Calculated properties

DD-PBE0 on HSE06 geometries predicts that a Ge-for-N substitution in GaN (charge 0, spin 1/2, about C1 symmetry, nucleus: Ga with 3 N at 1.93 to 1.96 Å and 1 Ge at 2.26 Å, 2.26 Å from the atom with the most spin) has a ⁶⁹Ga nuclear quadrupole coupling eQV_zz/h of 9.96 MHz and a Voronoi spin population of the atom of 0.038 electrons.